Simulation summary

formula & space group & functional & remark & E_mix (ref. TeO₂ and SeO₂, both P41212) [meV per atom] \\
\hline
TeSeO4 & C2221 & r²SCAN & doubtful: the cell and its end members may not have kept one structure & 12.96 \\